DFT results

WMo5N3 in P3m1 by GGA-PBEsol -> formation energy per atom -0.35 eV atom⁻¹
C28H20N2O2S2 in P2_1/c, at 0.5 GPa by rVV10 (remark: without LO-TO splitting) -> highest optical phonon frequency at Γ 3157 1/cm
MnFe in P-3m1 by GGA-PBEsol -> N(E) within ~0.2 eV of EF 1.087 states/eV per atom
thortveitite (Sc2Si2O7) in C2/m, at 7.5 GPa by HSE06 -> average electron effective mass 1.71 mₑ
Nb4P5 in I4/m by GAM -> atomic volume 15.9 Å^3/atom
Ta2NbB6 in R-3m by GGA-PBEsol -> atomic volume 9.1 Å^3/atom
Mg2C3 in Pnnm, at 12 GPa by HSE06+BSE -> lowest direct exciton binding energy 0.675 eV, R(589 nm) 19.28 %, n at 589 nm 2.566
Co3Zn in R-3m by r²SCAN -> magnetization M 1.30 μ_B/atom
HfV2C2 in Imm2 by v2-sregTM -> N(E) within ~0.4 eV of EF 0.577 states/eV per atom
LaFeSnN in P4/nmm, spin-paired calculation by SOGGA11 -> N(E) within ~0.4 eV of EF 1.078 states/eV per atom
Ni3AuCu2Bi2 in Amm2 by GGA-PBEsol -> atomic volume 15.5 Å^3/atom
TiSeTe in P2_1/m by optB88-vdW (remark: doubtful: it includes the strain energy of another functional's geometry) -> formation energy per atom -1.00 eV atom⁻¹